First-principles data

Task: estimate the PBE result for PbSi5N8 (Pm, No. 6).
Answer: average electron effective mass 0.56 m_0

Q: What does mBJ give for Na2Zn2O3 (P21/c, No. 14) (-2.4% biaxial strain in the (100) plane)?
A: The average electron effective mass is 0.43 m_0.

Q: What does PBE give for Cu3In2AlO6 (C2/m, No. 12) (+3% uniaxial strain along [001])?
A: The average electron effective mass is 0.50 m_0.

Task: estimate the r2SCAN result for YLuSi2O7 (C2, No. 5).
Answer: average electron effective mass 0.51 m_0

Task: estimate the PBE result for Mg6ZnS7 (R-3m) (+0.75% uniaxial strain along [0001]).
Answer: average electron effective mass 0.41 m_0

Task: estimate the PBE result for Sc5In2N7 (I4/mmm) (+2% biaxial strain in the (110) plane) (remark: doubtful: the gap is so narrow that the bands may be inverted).
Answer: average electron effective mass 0.25 m_0

Q: What does PBE give for YSc6InN8 (Pmm2, No. 25) (+1.5% biaxial strain in the (001) plane, other dimensions held)?
A: The average electron effective mass is 0.29 m_0.

Q: What does PBEsol give for Mg2PCl (P-6m2, No. 187)?
A: The average electron effective mass is 0.28 m_0.

Task: estimate the PBE+D4 result for rock-salt LiCl (Fm-3m) (+3% biaxial strain in the (110) plane).
Answer: average electron effective mass 0.46 m_0

Task: estimate the PBE result for TiO2 (P3121, No. 152) (on the lattice of SnO2).
Answer: average electron effective mass 1.57 m_0
Experimentally, unstrained TiO2 (anatase, I41/amd) has an electron mass of 1 m_e (single crystal).

Q: What does r2SCAN give for Li8S3O (Pm-3m, No. 221)?
A: The average electron effective mass is 0.46 m_0.

Q: What does PBEsol give for Al7As6Sb (R3m)?
A: The average electron effective mass is 0.32 m_0.